Calculated properties

crystal, case, method, remark, share of the conduction band minimum on layer 2 from the bottom [%], share of the conduction band minimum on layer 3 from the bottom [%]
AbA/BcB/CaC-stacked 3-layer MoSe2, "sites lettered from the bottom, anions in capitals", HSE06 on r2SCAN+rVV10 geometries, not checked against measurements, 0.00, 0.00
"stack of α-In2Se3 (fourfold side down), α-In2Se3 (fourfold side down) and α-In2Se3 (fourfold side up) (bottom to top) in AbBcA BcCaB CbAaC stacking", "sites lettered from the bottom, anions in capitals", HSE06 on r2SCAN+rVV10 geometries, not checked against measurements, 7, 1